Computed values

cubic LiCu3TiTe4 (#215) by HISS => calculated Eg (direct) 2.243 eV
monoclinic W2Mo2Te3S3Se2 (#6) by rVV10 (remark: doubtful: it relaxed to a cell whose proportions differ from the given one's by over 8%) => directionally averaged hole effective mass (harmonic mean) 1.140 m0, G_VRH 26.90 GPa, polycrystalline Young's modulus (Hill) 67.77 GPa, ω_max(Γ) of the simulation cell 377.7 cm^-1, mixing energy relative to WMoS3Se and WMoTe3Se in the R3m structure -2.742 meV per atom, νH 0.260
tetragonal Ti4Ru (#87) by PBEsol (remark: without LO-TO splitting) => highest Γ-point phonon frequency 288 cm^-1
tetragonal HfW (#129) by r2SCAN => ρ 16.07 g/cm3, average nearest-neighbor distance 2.804 angstrom, lattice parameter a 3.228 angstrom, cell parameter along the c axis 7.183 angstrom, avg. NN distance at the Hf site (14 neighbors) 3.160 angstrom
monoclinic InAl7N5AsP2 (#6), under uniaxial strain of -1% in the [010] direction by PBEsol => volume 14.4 Å³/atom
MgHg3S2SeTe (Cm) by r²SCAN+D4+SOC => volume 27.6 Å³/atom
Co3IrGeSi3 (R3) by PBEsol => enthalpy of formation -0.58 eV per atom
rhombohedral Ba2SrMn2O8 (#166), -0.75% (0001) biaxial strain by PBEsol => volume 14.5 Å³/atom